t-ZrO2:In (P42/nmc) with 6.25% In on the cation sublattice and 1.56% charge-compensating V_O on the O sublattice, coherent with the (111) plane of the polar phase at +2% biaxial strain, in its own most stable orientation, one SQS supercell (Zr30In2O63) by r2SCAN+rVV10 (remark: the tetragonal cell is distorted, and is tetragonal only on average) → mean bond length of In 2.177 Å